Rh$_2$La$_2$Ge$_3$ in Cmcm, orthorhombic; HSE; computed bandgap energy: 0.0 eV
NbNaRb$_2$OF$_5$ in I4mm, tetragonal; r²SCAN; mean atoms-in-molecules (AIM) basin volume for Rb: 24.3 Å³; mean atoms-in-molecules (AIM) basin volume for Na: 7.9 Å³; mean atoms-in-molecules (AIM) basin volume for Nb: 10.7 Å³; mean atoms-in-molecules (AIM) basin volume for O: 16.7 Å³; mean atoms-in-molecules (AIM) basin volume for F: 15.4 Å³
CuSrSbTe$_3$ in P2$_1$/m, monoclinic; HSE; computed bandgap energy: 1.1 eV
KCaPO4 in Pnma; r²SCAN; enthalpy of formation: -2.9 eV/atom
CoZnMg$_{14}$O$_{16}$ in P4/mmm, tetragonal; r2SCAN+U shifted to the HSE06 gap; static index of refraction (electronic only): 1.73; ion-clamped dielectric constant: 2.99; refractive index at 589 nm: 1.75; double refraction at long wavelengths: 0.010; birefringence value (Δn) at λ = 589 nm: 0.012; V-number: 59
Cd$_2$Eu$_2$As$_3$ in C2/m, monoclinic; r2SCAN+rVV10; maximum ρλ over the transport axes: 352 ×10⁻¹⁶ Ω m²; degree of transport spin polarisation: 35 %
Nb4CuC2S in P-6m2; r²SCAN; S 3p orbital occupancy per atom: 4.5; E$_F$-referenced center of mass of the occupied S 3p partial DOS: -5.99 eV
C$_9$H$_{15}$N$_3$O in P-1, triclinic; r2SCAN+rVV10; mean atomic volume: 8 Å^3/atom
alpha-CuN$_2$O$_6$; r²SCAN; band gap pressure coefficient: -34.4 meV/GPa; computed ∂E$_g$/∂(ln V): 0.55 eV; computed change in the smallest direct energy gap per unit volumetric strain: 0.53 eV; volume dependence of the magnetic moment, ∂ln m/∂ln V: 0.01; B: 15.9 GPa
PdK$_2$As$_2$Se$_6$ in P-3, trigonal; r2SCAN+rVV10; mean net atomic charge of K from Bader analysis: 0.81 e; mean net atomic charge of Pd from Bader analysis: 0.37 e; mean net atomic charge of As from Bader analysis: 0.51 e; mean net atomic charge of Se from Bader analysis: -0.50 e
TlIn4Br5 in Immm; r2SCAN+rVV10; enthalpy of formation: -0.7 eV/atom
PbAu$_2$P$_2$ in Cmcm, orthorhombic; r²SCAN; principal EFG component V$_{zz}$ at the Pb site: 13.6 ×10²¹ V/m²; Pb quadrupolar asymmetry parameter η$_Q$: 0.98; principal EFG component V$_{zz}$ at the P site: -6.08 ×10²¹ V/m²; P quadrupolar asymmetry parameter η$_Q$: 0.46